DFT results

With r2SCAN+rVV10, we obtain for C18H15IF3NO (P1) a calculated band-gap energy of 3.62 eV.

Calculations on Al2GaScO6 (P-3m1, no. 164) (-3% [0001] uniaxial strain) with PBE0 yield a calculated band-gap energy of 5.94 eV.